First-principles data

At the MACE-MPA-0 (machine-learned potential) level, Al2PAs (I-42d) shows a G_Hill of 41.39 GPa, an isotropic Young's modulus in the Voigt–Reuss–Hill (VRH) scheme of 107.9 GPa, an elastic stiffness c11 of 127.8 GPa, an elastic stiffness c12 of 73.80 GPa, an elastic stiffness c13 of 74.42 GPa and an elastic stiffness c33 of 125.3 GPa.
At the MACE-MPA-0 (machine-learned potential) level, Mn2FePd3Ni3 (R32, #155) (remark: not the ground state) shows a G_Hill of 56.63 GPa, an isotropic Young's modulus in the Voigt–Reuss–Hill (VRH) scheme of 150.1 GPa, a highest Γ-point phonon frequency of the simulation cell of 251.0 cm^-1, an alloy formation enthalpy from the P-6m2 parent compounds FePdNi and MnPdNi of 5.515 meV atom⁻¹, a ν (Hill average) of 0.325 and an aggregate compressional wave velocity V_P of 4.918 km s⁻¹.
According to PET-MAD-S 1.6 (machine-learned potential), Y4PoTe3 (Pm-3m, #221) has a G_Hill of 13.70 GPa, an isotropic Young's modulus in the Voigt–Reuss–Hill (VRH) scheme of 38.14 GPa, a highest Γ-point phonon frequency of the simulation cell of 162.7 cm^-1 and a ν (Hill average) of 0.392.
At the PET-OMat-S (machine-learned potential) level, YScPt2 (Fm-3m, #225) shows a G_Hill of 16.81 GPa, an isotropic Young's modulus in the Voigt–Reuss–Hill (VRH) scheme of 48.17 GPa, an elastic stiffness c11 of 177.1 GPa, an elastic stiffness c12 of 90.77 GPa, an elastic stiffness c44 of 7.83 GPa and a ν (Hill average) of 0.433.
According to MACE-MPA-0 (machine-learned potential), Ti3Se (Cmcm) has a G_Hill of 51.89 GPa, an isotropic Young's modulus in the Voigt–Reuss–Hill (VRH) scheme of 138.4 GPa, a ν (Hill average) of 0.334, an aggregate compressional wave velocity V_P of 6.083 km s⁻¹, a polycrystalline transverse sound velocity of 3.036 km s⁻¹ and a Debye temperature derived from elastic moduli of 399.1 K.
At the PET-OMAD-S (machine-learned potential) level, MoSi7C8 (P3m1, #156) shows a G_Hill of 134.7 GPa, an isotropic Young's modulus in the Voigt–Reuss–Hill (VRH) scheme of 333.8 GPa, an elastic stiffness c11 of 418.4 GPa, an elastic stiffness c12 of 118.9 GPa, an elastic stiffness c13 of 90.35 GPa and an elastic stiffness c33 of 487.2 GPa.
At the PET-OMat-S (machine-learned potential) level, CaRu2CP (Cmcm) shows a G_Hill of 67.57 GPa, an isotropic Young's modulus in the Voigt–Reuss–Hill (VRH) scheme of 177.9 GPa, a ν (Hill average) of 0.317, an aggregate compressional wave velocity V_P of 6.291 km s⁻¹, a polycrystalline transverse sound velocity of 3.259 km s⁻¹ and a Debye temperature derived from elastic moduli of 441.5 K.
According to PET-MAD-S 1.6+D3(BJ) (machine-learned potential), K2In2AsP (P-1, #2) has a G_Hill of 7.89 GPa, an isotropic Young's modulus in the Voigt–Reuss–Hill (VRH) scheme of 21.81 GPa, a highest Γ-point phonon frequency of the simulation cell of 268.1 cm^-1, an alloy formation enthalpy from the C2/m parent compounds KInP and KInAs of 0.721 meV atom⁻¹, a ν (Hill average) of 0.381 and an aggregate compressional wave velocity V_P of 3.252 km s⁻¹.
According to PET-MAD-S 1.6 (machine-learned potential), Hf3ZrPd4Cu4In4 (P-43m, #215) has a G_Hill of 49.60 GPa, an isotropic Young's modulus in the Voigt–Reuss–Hill (VRH) scheme of 132.1 GPa, a highest Γ-point phonon frequency of the simulation cell of 198.5 cm^-1, an alloy formation enthalpy from the F-43m parent compounds ZrPdCuIn and HfPdCuIn of -1.031 meV atom⁻¹, a ν (Hill average) of 0.332 and an aggregate compressional wave velocity V_P of 4.267 km s⁻¹.
According to EAM (force field), CoPtCu4 (P-3m1, #164) has a G_Hill of 46.01 GPa, an isotropic Young's modulus in the Voigt–Reuss–Hill (VRH) scheme of 124.1 GPa, an elastic stiffness c11 of 221.8 GPa, an elastic stiffness c12 of 110.2 GPa, an elastic stiffness c13 of 82.91 GPa and an elastic stiffness c33 of 235.8 GPa.
At the SevenNet-0 (machine-learned potential) level, WPd4Au (Pmmm, #47) shows a G_Hill of 49.20 GPa, an isotropic Young's modulus in the Voigt–Reuss–Hill (VRH) scheme of 135.5 GPa, a ν (Hill average) of 0.377, an aggregate compressional wave velocity V_P of 4.200 km s⁻¹, a polycrystalline transverse sound velocity of 1.866 km s⁻¹ and a Debye temperature derived from elastic moduli of 249.9 K.
According to PET-OMAD-S (machine-learned potential), RuCuAl4 (P4/nbm) has a G_Hill of 26.30 GPa, an isotropic Young's modulus in the Voigt–Reuss–Hill (VRH) scheme of 72.04 GPa, an elastic stiffness c11 of 126.1 GPa, an elastic stiffness c12 of 115.9 GPa, an elastic stiffness c13 of 46.19 GPa and an elastic stiffness c33 of 163.3 GPa.
According to MACE-MPA-0 (machine-learned potential), Al3InAsSb3 (Cm, #8) has a G_Hill of 23.74 GPa, an isotropic Young's modulus in the Voigt–Reuss–Hill (VRH) scheme of 61.66 GPa, a highest Γ-point phonon frequency of the simulation cell of 306.8 cm^-1, an alloy formation enthalpy from the I-42m parent compounds In4AsSb3 and Al4AsSb3 of 5.340 meV atom⁻¹, a ν (Hill average) of 0.299 and an empirically estimated Vickers hardness of 3.585 GPa.
According to MACE-MPA-0 (machine-learned potential), YWO4 (Cmmm) has a G_Hill of 68.88 GPa, an isotropic Young's modulus in the Voigt–Reuss–Hill (VRH) scheme of 181.9 GPa, a ν (Hill average) of 0.321, an aggregate compressional wave velocity V_P of 6.179 km s⁻¹, a polycrystalline transverse sound velocity of 3.175 km s⁻¹ and a Debye temperature derived from elastic moduli of 443.1 K.
At the MACE-MPA-0 (machine-learned potential) level, ScGa3Al3N7 (R3m, #160) shows a G_Hill of 127.1 GPa, an isotropic Young's modulus in the Voigt–Reuss–Hill (VRH) scheme of 319.9 GPa, an elastic stiffness c11 of 436.9 GPa, an elastic stiffness c12 of 133.3 GPa, an elastic stiffness c13 of 90.41 GPa and an elastic stiffness c33 of 487.7 GPa.
According to PET-MAD-S 1.6 (machine-learned potential), Ba2Ca7Se3Te6 (Cm, #8) has a G_Hill of 24.56 GPa, an isotropic Young's modulus in the Voigt–Reuss–Hill (VRH) scheme of 61.41 GPa, a highest Γ-point phonon frequency of the simulation cell of 231.8 cm^-1, an alloy formation enthalpy from the P-3m1 parent compounds Ca3SeTe2 and Ba3SeTe2 of 33.26 meV atom⁻¹, a ν (Hill average) of 0.250 and an aggregate compressional wave velocity V_P of 4.096 km s⁻¹.
At the PET-OMat-S (machine-learned potential) level, Ga2S2Se (I4_1md, #109) shows a G_Hill of 19.40 GPa, an isotropic Young's modulus in the Voigt–Reuss–Hill (VRH) scheme of 46.34 GPa, an elastic stiffness c11 of 62.32 GPa, an elastic stiffness c12 of 7.85 GPa, an elastic stiffness c13 of 11.15 GPa and an elastic stiffness c33 of 44.53 GPa.
At the MACE-MPA-0 (machine-learned potential) level, Co2PdNi (P3m1, #156) shows a G_Hill of 71.95 GPa, an isotropic Young's modulus in the Voigt–Reuss–Hill (VRH) scheme of 191.4 GPa, an elastic stiffness c11 of 310.4 GPa, an elastic stiffness c12 of 156.2 GPa, an elastic stiffness c13 of 111.0 GPa and an elastic stiffness c33 of 313.1 GPa.
At the MACE-MPA-0 (machine-learned potential) level, B2Al8P2SbAs7 (Pm) shows a G_Hill of 34.02 GPa, an isotropic Young's modulus in the Voigt–Reuss–Hill (VRH) scheme of 89.56 GPa, a highest Γ-point phonon frequency of the simulation cell of 470.4 cm^-1, an alloy formation enthalpy from the R3m parent compounds BAl4PSb4 and BAl4PAs4 of 15.61 meV atom⁻¹, a ν (Hill average) of 0.316 and an empirically estimated Vickers hardness of 5.137 GPa.
According to PET-OMat-S (machine-learned potential), YNi2Al2 (I4/mmm) has a G_Hill of 29.39 GPa, an isotropic Young's modulus in the Voigt–Reuss–Hill (VRH) scheme of 80.61 GPa, an elastic stiffness c11 of 141.8 GPa, an elastic stiffness c12 of 67.37 GPa, an elastic stiffness c13 of 97.48 GPa and an elastic stiffness c33 of 140.2 GPa.
According to PET-OMAD-S (machine-learned potential), TaWAu (P4/nmm, #129) has a G_Hill of 81.11 GPa, an isotropic Young's modulus in the Voigt–Reuss–Hill (VRH) scheme of 218.2 GPa, an elastic stiffness c11 of 313.2 GPa, an elastic stiffness c12 of 219.2 GPa, an elastic stiffness c13 of 186.1 GPa and an elastic stiffness c33 of 310.0 GPa.
At the MACE-MPA-0 (machine-learned potential) level, Co3NiAg2Al15 (Cm) shows a G_Hill of 37.42 GPa, an isotropic Young's modulus in the Voigt–Reuss–Hill (VRH) scheme of 99.66 GPa, a highest Γ-point phonon frequency of the simulation cell of 296.1 cm^-1, an alloy formation enthalpy from the R3m parent compounds CoNiAl5 and CoAgAl5 of 13.09 meV atom⁻¹, a ν (Hill average) of 0.332 and an aggregate compressional wave velocity V_P of 5.718 km s⁻¹.
At the PBEsol level, Pb3Sn2S2Te3 (Cm) shows a G_Hill of 28.51 GPa, an isotropic Young's modulus in the Voigt–Reuss–Hill (VRH) scheme of 71.93 GPa, a ν (Hill average) of 0.261, an aggregate compressional wave velocity V_P of 3.449 km s⁻¹, a polycrystalline transverse sound velocity of 1.960 km s⁻¹ and a Debye temperature derived from elastic moduli of 210.6 K.
At the PBEsol level, KNbO3 (Pm-3m) shows a G_Hill of 120.4 GPa, an isotropic Young's modulus in the Voigt–Reuss–Hill (VRH) scheme of 298.1 GPa, an elastic stiffness c11 of 415.4 GPa, an elastic stiffness c12 of 76.63 GPa, an elastic stiffness c44 of 95.58 GPa and a ν (Hill average) of 0.238. In the lab, it shows a C11 of 255 GPa (cubic, high-temperature cubic phase), a C12 of 80 GPa (cubic perovskite) and a C44 of 90 GPa (cubic, high-temperature cubic phase).
At the PBEsol level, Ti6In2Se (Fm-3m, #225) shows a G_Hill of 45.40 GPa, an isotropic Young's modulus in the Voigt–Reuss–Hill (VRH) scheme of 119.7 GPa, an elastic stiffness c11 of 157.8 GPa, an elastic stiffness c12 of 85.25 GPa, an elastic stiffness c44 of 52.72 GPa and a highest Γ-point phonon frequency of the simulation cell of 367.3 cm^-1.
At the MACE-MPA-0 (machine-learned potential) level, MgNiP (P4/nmm, #129) shows a G_Hill of 41.07 GPa, an isotropic Young's modulus in the Voigt–Reuss–Hill (VRH) scheme of 109.0 GPa, an elastic stiffness c11 of 173.5 GPa, an elastic stiffness c12 of 57.72 GPa, an elastic stiffness c13 of 78.88 GPa and an elastic stiffness c33 of 170.1 GPa.
At the PET-MAD-S 1.6+D3(BJ) (machine-learned potential) level, AgAlTeSe (I2_12_12_1, #24) shows a G_Hill of 15.12 GPa, an isotropic Young's modulus in the Voigt–Reuss–Hill (VRH) scheme of 41.25 GPa, a highest Γ-point phonon frequency of the simulation cell of 342.5 cm^-1, an alloy formation enthalpy from the I-42d parent compounds AgAlTe2 and AgAlSe2 of 13.11 meV atom⁻¹, a ν (Hill average) of 0.364 and an aggregate compressional wave velocity V_P of 3.671 km s⁻¹.
According to PBEsol, Ti4Si5Ge3 (Cm) has a G_Hill of 102.8 GPa, an isotropic Young's modulus in the Voigt–Reuss–Hill (VRH) scheme of 245.2 GPa, an alloy formation enthalpy from the Cmcm parent compounds TiSi2 and TiGe2 of 16.37 meV atom⁻¹, a ν (Hill average) of 0.193, an aggregate compressional wave velocity V_P of 7.192 km s⁻¹ and a polycrystalline transverse sound velocity of 4.438 km s⁻¹.
At the PET-MAD-S 1.6 (machine-learned potential) level, Y3Pd3Zn2Cd (Amm2, #38) shows a G_Hill of 26.45 GPa, an isotropic Young's modulus in the Voigt–Reuss–Hill (VRH) scheme of 71.71 GPa, a highest Γ-point phonon frequency of the simulation cell of 172.0 cm^-1, an alloy formation enthalpy from the P-62m parent compounds YPdZn and YPdCd of 3.499 meV atom⁻¹, a ν (Hill average) of 0.356 and an aggregate compressional wave velocity V_P of 3.950 km s⁻¹.
According to PET-OMat-S (machine-learned potential), Ge6Si5C (Cm) has a G_Hill of 53.17 GPa, an isotropic Young's modulus in the Voigt–Reuss–Hill (VRH) scheme of 130.0 GPa, a highest Γ-point phonon frequency of the simulation cell of 541.9 cm^-1, a ν (Hill average) of 0.223, an empirically estimated Vickers hardness of 8.028 GPa and an aggregate compressional wave velocity V_P of 6.077 km s⁻¹.
According to SevenNet-l3i5+D3(BJ) (machine-learned potential), Sn3S4Se2 (C2/m, #12) has a G_Hill of 17.47 GPa, an isotropic Young's modulus in the Voigt–Reuss–Hill (VRH) scheme of 44.43 GPa and a ν (Hill average) of 0.272.
According to SevenNet-l3i5 (machine-learned potential), RbMgIrCl6 (P312) has a G_Hill of 8.98 GPa, an isotropic Young's modulus in the Voigt–Reuss–Hill (VRH) scheme of 23.80 GPa, an elastic stiffness c11 of 43.12 GPa, an elastic stiffness c12 of 18.54 GPa, an elastic stiffness c13 of 14.88 GPa and an elastic stiffness c33 of 27.53 GPa.